First-principles data

HSE06 hybrid DFT gives Sc on Ga's site next to interstitial N in wurtzite GaN [P63mc] (charge +2, spin 1/2, about Cs symmetry, nucleus: Ga with 4 N at 1.92 to 1.97 Å, 4.68 Å from the atom with the most spin, mean of 2 alike) (remark: the isotropic part lacks core polarization) a principal value of A(⁶⁹Ga) closest to zero of 2.80 MHz, an intermediate-magnitude principal value of the ⁶⁹Ga hyperfine tensor of 3.07 MHz and a ⁶⁹Ga principal hyperfine coupling constant (largest in magnitude) of 5.21 MHz.
HSE06 hybrid DFT gives a substitutional Li impurity at the Mg site next to a substitutional Ga impurity at the Mg site in magnesia (charge -1, spin 1/2, about C2v symmetry, nucleus: Ga with 4 O at 2.03 to 2.19 Å, part of the defect and with the most spin) (remark: this charge is never the stable one; the isotropic part lacks core polarization) a principal value of A(⁶⁹Ga) closest to zero of 7762 MHz, an intermediate-magnitude principal value of the ⁶⁹Ga hyperfine tensor of 7762 MHz and a ⁶⁹Ga principal hyperfine coupling constant (largest in magnitude) of 7803 MHz.
HSE06 hybrid DFT predicts that a substitutional Zn impurity at the Ga site next to a substitutional N impurity at the O site in β-gallia (charge +3, spin 1/2, on the Ga site with 4 O at a mean 1.84 Å and the O site with 3 Ga at a mean 1.91 Å, about Cs symmetry, nucleus: Ga with 4 O at 1.78 to 1.97 Å, 2.64 Å from the atom with the most spin, mean of 2 alike) (remark: the isotropic part lacks core polarization) has a principal value of A(⁶⁹Ga) closest to zero of 72.4 MHz, an intermediate-magnitude principal value of the ⁶⁹Ga hyperfine tensor of 74.9 MHz and a ⁶⁹Ga principal hyperfine coupling constant (largest in magnitude) of 91.5 MHz.
HSE06 hybrid DFT gives a substitutional S impurity at the As site next to a Ga-on-As antisite defect in gallium(III) arsenide (charge +1, spin 1, about Cs symmetry, nucleus: Ga with 4 Ga at 2.39 to 2.52 Å, part of the defect and with the most spin) (remark: the ground state is unsure; the isotropic part lacks core polarization) a principal value of A(⁶⁹Ga) closest to zero of -47.3 MHz, an intermediate-magnitude principal value of the ⁶⁹Ga hyperfine tensor of -50.7 MHz and a ⁶⁹Ga principal hyperfine coupling constant (largest in magnitude) of -170 MHz.